Mn3PtO8 (space group R-3m) | r2SCAN+U+rVV10 | F_vib(600 K): -6 meV per atom
monoclinic NiN2Se2 (space group #12) | r2SCAN+rVV10 | F_vib(298 K): -3 meV per atom
triclinic CsPt(SO4)2 (space group #2) | r2SCAN meta-GGA | F_vib(50 K): 86 meV per atom | F_vib(100 K): 83 meV per atom | F_vib(200 K): 70 meV per atom | F_vib(298 K): 51 meV per atom | F_vib(600 K): -40 meV per atom | F_vib(1000 K): -212 meV per atom
CaNbF6 (space group P-1) | r2SCAN meta-GGA | F_vib(298 K): -3 meV per atom
monoclinic PSe (space group #12) | r2SCAN+rVV10 | F_vib(298 K): -17 meV per atom
MgMnP2O7 (space group C2) | r2SCAN+U | F_vib(600 K): -1 meV per atom